evGW@r2SCAN run on α-dimagnesium tricarbide finished: computed widest band gap in the vicinity of the Fermi level = 3.246 eV, computed E_LUMO − E_HOMO = 3.246 eV
evGW@r2SCAN run on cubic monocalcium silicate perovskite, Sr replacing Ca, 12.5% Sr finished: computed widest band gap in the vicinity of the Fermi level = 6.781 eV, computed E_LUMO − E_HOMO = 6.781 eV
BEEF-vdW run on ZrNi₆Si₄ (P6̄m2) finished: electronic DOS in a window of about ±0.4 eV centered on the Fermi energy = 0.523 states/eV per atom
LDA run on Ni2Mo3O8 (P63mc), Au substituting for Ni (6-fold site), 1 in 4 (remark: doubtful: the moment doesn't fit the electron count, so bands are partly filled on this k-mesh) finished: net spin magnetic moment per cell = 5.873 μB, largest single-site spin moment (m_max) = 1.457 μB
r2SCAN run on La3YGa4 (P4/mmm), neutral La vacancy (14-fold site), 32-atom cell, from the pure elements finished: formation enthalpy = 2.51 eV
HSE06+D3(BJ) run on IrNiSe₄ (C2/m), Cl replacing Se (next to 2 Ir and 1 Ni), 1 in 24 finished: ΔE_sub = -0.26 eV
r2SCAN run on RuIr (P-3m1), (10-10) surface, 4.7 Å film finished: mean nearest-neighbour distance = 2.606 Å, slab thickness between the outermost nuclei = 2.832 Å, min. internuclear distance = 2.585 Å
vdW-DF-C09 run on Ti12AgIn3 (P4/mmm) finished: electronic DOS in a window of about ±0.4 eV centered on the Fermi energy = 1.358 states/eV per atom
HSE06 run on Hf₂TaRu(110) surface (P4/mmm), 9.1 Å film finished: computed band gap = 0.00 eV
HSE06 run on Rb₂TiBr₄I₂(010) surface (C2/m), 11.2 Å film finished: mean nearest-neighbour distance = 2.818 Å, slab thickness between the outermost nuclei = 11.25 Å, min. internuclear distance = 2.455 Å
MACE-MPA-0 (machine-learned potential) run on Hg₂Zn₃Se₃Te₂ (R3m) finished: volume per atom = 29.0 Å3/atom
MS0 run on Co₂Cu₅ (Immm) finished: net magnetization = 0.52 Bohr magnetons per atom